Relaxed structures from a DFT study of CH3OH adsorbed on Ru(0001) precovered with 3.1 Me-amd per nm²

They can include metastable forms and reference structures, such as a clean host or a free molecule. Learned potentials proposed many of the starting structures, and made any amorphous part.

A slab (C21H49N10ORu100), relaxed in rev-vdW-DF2 with the first 50 atoms held:
181
Lattice="13.5531 0 0 -6.7765 11.7373 0 0 0 25" pbc="T T F"
Ru 0 1.565 6
Ru 2.711 1.565 6
Ru 5.421 1.565 6
Ru 8.132 1.565 6
Ru 10.842 1.565 6
Ru -1.355 3.912 6
Ru 1.355 3.912 6
Ru 4.066 3.912 6
Ru 6.777 3.912 6
Ru 9.487 3.912 6
Ru -2.711 6.26 6
Ru 0 6.26 6
Ru 2.711 6.26 6
Ru 5.421 6.26 6
Ru 8.132 6.26 6
Ru -4.066 8.607 6
Ru -1.355 8.607 6
Ru 1.355 8.607 6
Ru 4.066 8.607 6
Ru 6.776 8.607 6
Ru -5.421 10.955 6
Ru -2.711 10.955 6
Ru 0 10.955 6
Ru 2.711 10.955 6
Ru 5.421 10.955 6
Ru 1.355 0.782 8.138
Ru 4.066 0.782 8.138
Ru 6.777 0.782 8.138
Ru 9.487 0.782 8.138
Ru 12.198 0.782 8.138
Ru 0 3.13 8.138
Ru 2.711 3.13 8.138
Ru 5.421 3.13 8.138
Ru 8.132 3.13 8.138
Ru 10.843 3.13 8.138
Ru -1.355 5.477 8.138
Ru 1.355 5.477 8.138
Ru 4.066 5.477 8.138
Ru 6.777 5.477 8.138
Ru 9.487 5.477 8.138
Ru -2.711 7.825 8.138
Ru 0 7.825 8.138
Ru 2.711 7.825 8.138
Ru 5.421 7.825 8.138
Ru 8.132 7.825 8.138
Ru -4.066 10.172 8.138
Ru -1.355 10.172 8.138
Ru 1.355 10.172 8.138
Ru 4.066 10.172 8.138
Ru 6.777 10.172 8.138
Ru 0.001 1.562 10.261
Ru 2.718 1.573 10.29
Ru 5.422 1.565 10.284
Ru 8.13 1.561 10.267
Ru 10.84 1.563 10.269
Ru -1.358 3.912 10.266
Ru 1.354 3.912 10.273
Ru 4.069 3.896 10.277
Ru 6.772 3.916 10.276
Ru 9.486 3.91 10.266
Ru -2.722 6.268 10.267
Ru 0.005 6.258 10.275
Ru 2.699 6.26 10.27
Ru 5.429 6.265 10.268
Ru 8.137 6.271 10.276
Ru -4.071 8.606 10.29
Ru -1.364 8.606 10.282
Ru 1.352 8.605 10.265
Ru 4.072 8.607 10.27
Ru 6.778 8.606 10.28
Ru -5.42 10.958 10.27
Ru -2.703 10.96 10.296
Ru -0.005 10.957 10.277
Ru 2.715 10.954 10.278
Ru 5.412 10.951 10.273
Ru 1.355 0.788 12.299
Ru 6.798 0.767 12.311
Ru 12.208 0.801 12.298
Ru 8.156 3.148 12.305
Ru 10.814 3.147 12.304
Ru 9.476 5.446 12.313
Ru -1.37 5.463 12.309
Ru 4.105 5.511 12.296
Ru 6.788 5.477 12.313
Ru 0.058 7.819 12.32
Ru 2.686 7.804 12.315
Ru 5.404 7.8 12.317
Ru 1.346 10.139 12.306
Ru -4.075 10.209 12.312
Ru 4.071 0.814 12.418
Ru 9.492 0.77 12.412
Ru -0.031 3.123 12.386
Ru 5.447 3.118 12.401
Ru 2.644 3.171 12.371
Ru 1.376 5.463 12.392
Ru -2.678 7.809 12.393
Ru 8.103 7.846 12.428
Ru -1.337 10.136 12.408
Ru 4.024 10.163 12.384
Ru 6.789 10.19 12.371
N 2.065 4.335 14.246
H 4.029 5.189 14.311
N -2.254 7.748 14.431
N 6.96 10.211 14.444
H 12.477 0.133 14.537
N 9.593 0.556 14.508
N 4.025 1.105 14.503
N 5.523 2.881 14.493
N 0.017 3.274 14.468
H -1.348 5.848 14.492
N 7.846 8.067 14.524
N -1.328 9.877 14.494
N 3.768 10.176 14.464
H 7.159 4.166 14.604
H 5.046 8.518 14.597
H 6.326 0.033 14.706
H 11.705 2.355 14.668
H 8.968 2.54 14.686
H -4.057 11.213 14.657
H -3.103 5.845 14.848
H 8.263 6.039 14.758
C 1.044 3.867 15.041
C 3.163 4.968 14.979
C -2.177 6.416 15.004
H 1.056 7.333 14.962
H 3.382 8.195 15.106
C -1.785 8.795 15.129
C 4.184 8.955 15.136
C 7.493 9.203 15.14
C 3.231 11.191 15.15
C 6.486 11.39 15.148
C 4.723 2.038 15.159
C 3.152 0.259 15.3
H 0.5 0.406 15.297
C 9.05 1.641 15.317
C -1.116 2.882 15.298
C 6.361 3.791 15.265
C -0.531 10.825 15.264
H 2.854 5.919 15.435
C 8.109 6.923 15.391
H 0.497 10.433 15.391
H 5.804 4.676 15.629
H 2.316 0.838 15.736
H 8.037 1.404 15.696
H -1.618 3.764 15.738
H 3.585 4.302 15.746
O 0.738 7.029 15.851
H 9.013 7.053 16.011
H -0.821 2.208 16.124
H 6.846 3.304 16.128
H -1.893 6.398 16.069
H 7.254 6.716 16.064
H 6.029 11.151 16.125
H -3.094 11.497 16.13
H 9.692 1.9 16.179
H 4.506 9.105 16.181
H -0.944 11.048 16.263
C 1.056 4.016 16.543
C -1.852 8.795 16.643
C 7.681 9.338 16.637
C 4.606 2.117 16.669
C 3.095 11.153 16.659
H 1.441 8.78 16.778
H 0.151 4.553 16.867
H 1.918 4.568 16.919
C 1.43 7.684 16.899
H -5.7 10.383 16.921
H 3.558 2.017 16.983
H 1.039 3.023 17.023
H 2.478 7.339 17.003
H -2.426 7.943 17.02
H -5.012 8.751 16.979
H -2.366 9.709 16.979
H 2.095 11.49 16.966
H 10.598 0.098 17.132
H 4.987 3.062 17.067
H -0.862 8.781 17.114
H 3.253 10.155 17.074
H 5.166 1.299 17.154
H 6.797 8.98 17.193
H 0.904 7.442 17.836

A slab (C21H49N10ORu100), relaxed in rev-vdW-DF2 with the first 50 atoms held:
181
Lattice="13.5531 0 0 -6.7765 11.7373 0 0 0 25" pbc="T T F"
Ru 0 1.565 6
Ru 2.711 1.565 6
Ru 5.421 1.565 6
Ru 8.132 1.565 6
Ru 10.842 1.565 6
Ru -1.355 3.912 6
Ru 1.355 3.912 6
Ru 4.066 3.912 6
Ru 6.777 3.912 6
Ru 9.487 3.912 6
Ru -2.711 6.26 6
Ru 0 6.26 6
Ru 2.711 6.26 6
Ru 5.421 6.26 6
Ru 8.132 6.26 6
Ru -4.066 8.607 6
Ru -1.355 8.607 6
Ru 1.355 8.607 6
Ru 4.066 8.607 6
Ru 6.776 8.607 6
Ru -5.421 10.955 6
Ru -2.711 10.955 6
Ru 0 10.955 6
Ru 2.711 10.955 6
Ru 5.421 10.955 6
Ru 1.355 0.782 8.138
Ru 4.066 0.782 8.138
Ru 6.777 0.782 8.138
Ru 9.487 0.782 8.138
Ru 12.198 0.782 8.138
Ru 0 3.13 8.138
Ru 2.711 3.13 8.138
Ru 5.421 3.13 8.138
Ru 8.132 3.13 8.138
Ru 10.843 3.13 8.138
Ru -1.355 5.477 8.138
Ru 1.355 5.477 8.138
Ru 4.066 5.477 8.138
Ru 6.777 5.477 8.138
Ru 9.487 5.477 8.138
Ru -2.711 7.825 8.138
Ru 0 7.825 8.138
Ru 2.711 7.825 8.138
Ru 5.421 7.825 8.138
Ru 8.132 7.825 8.138
Ru -4.066 10.172 8.138
Ru -1.355 10.172 8.138
Ru 1.355 10.172 8.138
Ru 4.066 10.172 8.138
Ru 6.777 10.172 8.138
Ru 0 1.556 10.262
Ru 2.714 1.575 10.292
Ru 5.42 1.567 10.284
Ru 8.132 1.563 10.265
Ru 10.839 1.56 10.269
Ru -1.362 3.902 10.264
Ru 1.351 3.912 10.274
Ru 4.068 3.896 10.275
Ru 6.771 3.916 10.277
Ru 9.487 3.911 10.268
Ru -2.728 6.273 10.267
Ru 0.012 6.26 10.271
Ru 2.697 6.261 10.269
Ru 5.428 6.263 10.267
Ru 8.133 6.266 10.274
Ru -4.068 8.605 10.296
Ru -1.364 8.605 10.276
Ru 1.348 8.6 10.265
Ru 4.067 8.607 10.274
Ru 6.776 8.606 10.277
Ru 5.412 10.949 10.278
Ru -5.421 10.955 10.273
Ru -2.712 10.964 10.287
Ru 0 10.956 10.267
Ru 2.716 10.952 10.283
Ru 1.351 0.783 12.306
Ru 6.805 0.775 12.303
Ru 12.209 0.794 12.3
Ru 8.156 3.15 12.308
Ru 10.81 3.139 12.307
Ru -1.386 5.439 12.289
Ru 9.475 5.447 12.319
Ru 4.105 5.511 12.295
Ru 6.785 5.479 12.316
Ru 2.689 7.799 12.309
Ru 5.396 7.792 12.315
Ru 1.348 10.142 12.3
Ru -4.058 10.197 12.316
Ru 4.066 0.818 12.415
Ru 9.489 0.766 12.415
Ru -0.026 3.107 12.387
Ru 5.441 3.123 12.406
Ru 2.643 3.169 12.368
Ru 1.385 5.452 12.377
Ru -2.661 7.831 12.386
Ru -0.019 7.807 12.367
Ru 8.116 7.836 12.412
Ru -1.328 10.169 12.387
Ru 4.027 10.156 12.395
Ru 6.793 10.172 12.384
N 2.025 4.403 14.25
N -1.393 7.698 14.224
H -1.802 5.599 14.281
H 3.981 5.257 14.352
N 9.585 0.56 14.515
N 4.009 1.109 14.505
N 5.467 2.923 14.502
N 0.02 3.261 14.474
N 7.995 8.048 14.501
N -1.036 9.98 14.463
N 6.96 10.126 14.466
N 3.708 10.151 14.475
H 12.457 0.027 14.578
H 6.346 0.242 14.602
H 7.099 4.22 14.632
H 4.739 8.328 14.621
H -4.013 11.171 14.628
H 11.782 2.208 14.656
H 9.106 2.584 14.704
H 8.728 6.101 14.688
C -1.381 6.412 14.929
C 1.009 3.917 15.041
C 3.087 5.084 14.994
C -1.031 8.774 14.997
C 7.586 9.155 15.136
C 4.68 2.063 15.163
H -0.369 6.12 15.245
C 4.083 8.965 15.238
C -0.383 11.056 15.2
C 3.171 11.176 15.151
C 6.471 11.291 15.184
C 3.198 0.195 15.297
H 0.481 0.313 15.337
C 9.108 1.674 15.327
C -1.098 2.803 15.292
C 6.3 3.832 15.285
C 8.573 6.994 15.317
H 2.768 6.075 15.362
H 0.679 10.823 15.374
H 3.199 8.351 15.504
H 8.072 1.516 15.683
H -1.682 3.652 15.69
H 5.738 4.71 15.663
H -3.99 7.283 15.721
H 2.359 0.715 15.797
H 3.459 4.478 15.835
H -2.055 6.405 15.805
H -0.772 2.171 16.138
H 6.782 3.333 16.144
H -2.995 11.401 16.072
H 9.755 1.867 16.202
H 7.906 6.702 16.154
H 4.635 9.209 16.164
H 6.022 11.039 16.161
H -0.869 11.261 16.172
H 0.459 8.036 16.349
H 9.761 4.545 16.413
C -0.531 8.527 16.399
C 1.043 4.153 16.533
C 7.874 9.297 16.617
C 4.577 2.144 16.674
C 2.974 11.05 16.65
H 1.376 5.172 16.769
H -4.646 8.986 16.833
H 2.658 10.033 16.917
H 8.993 0.008 17.024
H 3.578 1.853 17.021
H 4.786 3.153 17.044
H 1.749 3.462 17.025
H 0.059 4.007 16.989
H -1.194 7.856 16.962
H -0.417 9.454 16.967
H -5.788 10.33 16.961
H 5.297 1.461 17.159
H 7.206 8.664 17.226
H 3.912 11.254 17.196
C 9.722 4.552 17.516
H 9.577 6.489 17.731
H 8.694 4.3 17.835
H 10.402 3.777 17.895
O 10.166 5.793 18.067

A slab (C21H49N10ORu100), relaxed in rev-vdW-DF2 with the first 50 atoms held:
181
Lattice="13.5531 0 0 -6.7765 11.7373 0 0 0 25" pbc="T T F"
Ru 0 1.565 6
Ru 2.711 1.565 6
Ru 5.421 1.565 6
Ru 8.132 1.565 6
Ru 10.842 1.565 6
Ru -1.355 3.912 6
Ru 1.355 3.912 6
Ru 4.066 3.912 6
Ru 6.777 3.912 6
Ru 9.487 3.912 6
Ru -2.711 6.26 6
Ru 0 6.26 6
Ru 2.711 6.26 6
Ru 5.421 6.26 6
Ru 8.132 6.26 6
Ru -4.066 8.607 6
Ru -1.355 8.607 6
Ru 1.355 8.607 6
Ru 4.066 8.607 6
Ru 6.776 8.607 6
Ru -5.421 10.955 6
Ru -2.711 10.955 6
Ru 0 10.955 6
Ru 2.711 10.955 6
Ru 5.421 10.955 6
Ru 1.355 0.782 8.138
Ru 4.066 0.782 8.138
Ru 6.777 0.782 8.138
Ru 9.487 0.782 8.138
Ru 12.198 0.782 8.138
Ru 0 3.13 8.138
Ru 2.711 3.13 8.138
Ru 5.421 3.13 8.138
Ru 8.132 3.13 8.138
Ru 10.843 3.13 8.138
Ru -1.355 5.477 8.138
Ru 1.355 5.477 8.138
Ru 4.066 5.477 8.138
Ru 6.777 5.477 8.138
Ru 9.487 5.477 8.138
Ru -2.711 7.825 8.138
Ru 0 7.825 8.138
Ru 2.711 7.825 8.138
Ru 5.421 7.825 8.138
Ru 8.132 7.825 8.138
Ru -4.066 10.172 8.138
Ru -1.355 10.172 8.138
Ru 1.355 10.172 8.138
Ru 4.066 10.172 8.138
Ru 6.777 10.172 8.138
Ru -0.004 1.564 10.284
Ru 2.707 1.561 10.263
Ru 5.417 1.565 10.271
Ru 8.127 1.562 10.26
Ru 10.85 1.57 10.289
Ru -1.35 3.893 10.276
Ru 1.346 3.913 10.277
Ru 4.066 3.903 10.261
Ru 6.766 3.921 10.273
Ru 9.482 3.915 10.278
Ru -2.725 6.262 10.266
Ru 0.009 6.264 10.267
Ru 2.712 6.267 10.277
Ru 5.424 6.268 10.268
Ru 8.132 6.254 10.291
Ru -4.073 8.615 10.258
Ru -1.35 8.609 10.28
Ru 1.356 8.604 10.273
Ru 4.057 8.609 10.28
Ru 6.776 8.601 10.284
Ru -5.423 10.956 10.274
Ru -2.706 10.952 10.283
Ru -0.011 10.95 10.275
Ru 2.712 10.955 10.264
Ru 5.422 10.96 10.294
Ru 1.381 0.771 12.306
Ru 6.778 0.802 12.291
Ru 9.481 0.799 12.297
Ru 2.726 3.142 12.303
Ru 5.388 3.134 12.306
Ru -1.312 5.508 12.295
Ru 1.361 5.466 12.312
Ru 4.044 5.465 12.306
Ru -2.701 7.811 12.301
Ru -0.022 7.803 12.318
Ru 5.369 7.832 12.318
Ru -4.08 10.175 12.298
Ru 4.07 10.182 12.313
Ru 4.068 0.77 12.419
Ru 12.2 0.791 12.413
Ru 0.017 3.103 12.417
Ru 8.104 3.113 12.38
Ru 10.782 3.161 12.366
Ru 9.526 5.429 12.362
Ru 6.726 5.519 12.404
Ru 2.681 7.833 12.432
Ru 8.163 7.791 12.385
Ru -1.377 10.167 12.402
Ru 1.382 10.18 12.37
Ru 6.785 10.164 12.376
N 10.201 4.345 14.241
H -1.371 5.14 14.338
N 1.697 10.208 14.437
N 4.195 0.587 14.521
N 12.175 0.981 14.509
N 0.069 2.803 14.511
N 8.19 3.208 14.467
N 6.507 6.007 14.489
H -3.208 7.493 14.533
N 8.253 7.529 14.484
N 2.324 7.987 14.513
N -1.594 10.215 14.503
H 4.736 4.875 14.587
H -0.479 8.445 14.644
H 7.346 9.06 14.591
H 4.228 10.991 14.647
H 7.114 0.006 14.742
H 8.804 0.54 14.742
H 6.393 2.166 14.657
H 3.565 2.569 14.671
H 1.722 4.047 14.662
H 2.44 5.922 14.733
O 6.937 9.973 14.657
H -4.695 10.795 14.894
C 9.188 3.847 15.032
C -2.236 4.909 15.003
C -4.056 7.884 15.146
C 2.12 9.16 15.136
C 1.353 11.461 15.07
C -0.706 1.93 15.169
C 5.286 5.618 15.194
C 7.327 6.808 15.157
H -3.904 8.97 15.206
C -2.135 11.245 15.172
C 11.417 0.03 15.311
H 0.709 0.101 15.302
C 3.671 1.687 15.322
C 7.103 2.709 15.3
C 0.909 3.686 15.308
H 4.639 6.494 15.339
C 2.176 6.796 15.34
C -1.031 9.133 15.306
C -5.692 10.812 15.366
H -2.492 5.844 15.522
H 2.672 1.459 15.736
H -1.843 4.19 15.736
H 0.361 4.574 15.674
H 1.127 6.677 15.674
H 10.572 0.512 15.834
H 6.553 3.53 15.783
H -1.801 8.534 15.824
H 7.459 2.021 16.087
H -0.333 9.508 16.072
H 5.266 11.253 16.061
H 4.341 1.968 16.157
H 1.367 3.179 16.175
H 5.479 5.162 16.182
H 2.815 6.789 16.242
H -3.956 7.441 16.153
H 1.352 11.43 16.174
H -5.626 10.491 16.423
C 9.251 4.036 16.529
C 7.104 7.072 16.632
C 2.397 9.246 16.625
C -0.805 1.985 16.684
C -2.234 11.181 16.684
H 9.601 5.043 16.791
H 6.114 7.542 16.763
H 3.284 8.646 16.87
H 2.598 10.272 16.946
H 11.732 1.735 17.016
H 9.959 3.322 16.985
H 8.275 3.881 16.997
H 7.849 7.764 17.039
H -2.375 10.15 17.03
H 3.706 0.042 17.061
H -0.552 2.974 17.079
H -0.128 1.252 17.158
H 7.109 6.154 17.239
H 1.56 8.855 17.229
H -1.311 11.561 17.159

A slab (C21H49N10ORu100), relaxed in rev-vdW-DF2 with the first 50 atoms held:
181
Lattice="13.5531 0 0 -6.7765 11.7373 0 0 0 25" pbc="T T F"
Ru 0 1.565 6
Ru 2.711 1.565 6
Ru 5.421 1.565 6
Ru 8.132 1.565 6
Ru 10.842 1.565 6
Ru -1.355 3.912 6
Ru 1.355 3.912 6
Ru 4.066 3.912 6
Ru 6.777 3.912 6
Ru 9.487 3.912 6
Ru -2.711 6.26 6
Ru 0 6.26 6
Ru 2.711 6.26 6
Ru 5.421 6.26 6
Ru 8.132 6.26 6
Ru -4.066 8.607 6
Ru -1.355 8.607 6
Ru 1.355 8.607 6
Ru 4.066 8.607 6
Ru 6.776 8.607 6
Ru -5.421 10.955 6
Ru -2.711 10.955 6
Ru 0 10.955 6
Ru 2.711 10.955 6
Ru 5.421 10.955 6
Ru 1.355 0.782 8.138
Ru 4.066 0.782 8.138
Ru 6.777 0.782 8.138
Ru 9.487 0.782 8.138
Ru 12.198 0.782 8.138
Ru 0 3.13 8.138
Ru 2.711 3.13 8.138
Ru 5.421 3.13 8.138
Ru 8.132 3.13 8.138
Ru 10.843 3.13 8.138
Ru -1.355 5.477 8.138
Ru 1.355 5.477 8.138
Ru 4.066 5.477 8.138
Ru 6.777 5.477 8.138
Ru 9.487 5.477 8.138
Ru -2.711 7.825 8.138
Ru 0 7.825 8.138
Ru 2.711 7.825 8.138
Ru 5.421 7.825 8.138
Ru 8.132 7.825 8.138
Ru -4.066 10.172 8.138
Ru -1.355 10.172 8.138
Ru 1.355 10.172 8.138
Ru 4.066 10.172 8.138
Ru 6.777 10.172 8.138
Ru 0 1.556 10.262
Ru 2.714 1.575 10.292
Ru 5.419 1.567 10.284
Ru 8.131 1.564 10.265
Ru 10.839 1.56 10.268
Ru -1.362 3.903 10.264
Ru 1.35 3.912 10.274
Ru 4.067 3.895 10.275
Ru 6.771 3.916 10.277
Ru 9.487 3.911 10.267
Ru -2.728 6.274 10.267
Ru 0.011 6.26 10.27
Ru 2.697 6.262 10.268
Ru 5.428 6.263 10.267
Ru 8.133 6.266 10.274
Ru -4.068 8.604 10.298
Ru -1.363 8.605 10.276
Ru 1.348 8.6 10.265
Ru 4.067 8.607 10.274
Ru 6.777 8.606 10.279
Ru 5.414 10.949 10.278
Ru -5.421 10.954 10.274
Ru -2.712 10.964 10.287
Ru 0 10.956 10.266
Ru 2.716 10.953 10.283
Ru 1.35 0.783 12.307
Ru 6.805 0.776 12.303
Ru 12.21 0.794 12.3
Ru 10.81 3.139 12.306
Ru 8.155 3.15 12.307
Ru -1.386 5.439 12.287
Ru 9.476 5.448 12.319
Ru 4.104 5.511 12.295
Ru 6.784 5.479 12.316
Ru 2.69 7.799 12.309
Ru 5.396 7.793 12.316
Ru 1.349 10.143 12.299
Ru -4.059 10.197 12.317
Ru 4.064 0.818 12.414
Ru 9.489 0.77 12.415
Ru -0.029 3.107 12.387
Ru 5.44 3.123 12.405
Ru 2.64 3.169 12.368
Ru 1.382 5.452 12.376
Ru -2.66 7.833 12.388
Ru -0.018 7.807 12.367
Ru 8.118 7.832 12.418
Ru -1.328 10.171 12.385
Ru 4.027 10.16 12.393
Ru 6.795 10.169 12.388
N 2.019 4.399 14.245
N -1.385 7.707 14.229
H 3.975 5.254 14.346
H -1.787 5.608 14.292
N 9.587 0.575 14.516
N 4.008 1.109 14.506
N 5.463 2.925 14.501
N 0.011 3.265 14.475
N 8.001 8.028 14.511
N -1.025 9.989 14.46
N 6.964 10.108 14.469
N 3.702 10.164 14.469
H 12.471 0.017 14.582
H 6.344 0.255 14.592
H 7.09 4.228 14.628
H 4.737 8.343 14.614
H -4.007 11.165 14.633
H 11.781 2.2 14.662
H 9.102 2.598 14.704
H 8.742 6.081 14.699
C -1.383 6.426 14.942
C 1.003 3.918 15.04
C 3.078 5.085 14.987
C -1.009 8.784 14.994
C 7.581 9.131 15.143
C 3.169 11.188 15.148
C 4.676 2.066 15.162
C 4.073 8.976 15.23
C -0.372 11.069 15.19
C 6.473 11.269 15.193
C 3.201 0.193 15.299
C 9.108 1.689 15.327
C -1.103 2.801 15.295
C 6.291 3.84 15.282
H -0.379 6.138 15.285
C 8.551 6.959 15.336
H 0.485 0.285 15.366
H 2.753 6.072 15.354
H 0.693 10.844 15.354
H 3.189 8.364 15.494
H 8.074 1.528 15.685
H -1.697 3.645 15.693
H 5.726 4.718 15.653
H 2.359 0.709 15.798
H 3.45 4.479 15.83
H -2.084 6.428 15.799
H -4.04 7.245 15.801
H -0.771 2.172 16.141
H 6.776 3.348 16.144
H 7.853 6.65 16.138
H -2.989 11.402 16.075
H 9.755 1.889 16.201
H 4.619 9.222 16.159
H 6.01 11.009 16.162
H -0.852 11.272 16.166
H 0.496 8.027 16.331
C -0.483 8.539 16.387
C 1.045 4.152 16.532
C 7.829 9.267 16.632
C 2.972 11.057 16.648
C 4.566 2.151 16.672
H 1.412 5.158 16.777
H 4.557 6.741 16.928
H -4.735 8.867 16.895
H -0.341 9.469 16.944
H 2.673 10.036 16.916
H 8.982 0.008 17.019
H 3.561 1.874 17.013
H 4.786 3.159 17.041
H 1.729 3.434 17.019
H 0.056 4.027 16.984
H -1.155 7.891 16.966
H -5.759 10.312 16.957
H 5.274 1.459 17.163
H 7.084 8.702 17.22
H 3.908 11.278 17.193
O 2.827 7.12 17.941
C 4.204 6.733 17.967
H 4.339 5.715 18.374
H 4.819 7.44 18.55
H 2.497 7.135 18.854
